Task: estimate the r2SCAN meta-GGA result for Y6Ru5Rh (Immm).
Answer: bulk resistivity times mean free path along the axis where the product is largest 12.4 ×10⁻¹⁶ Ω m²

Task: estimate the r2SCAN meta-GGA result for HfGaSi (Cmcm).
Answer: bulk resistivity times mean free path along the axis where the product is largest 18.9 ×10⁻¹⁶ Ω m²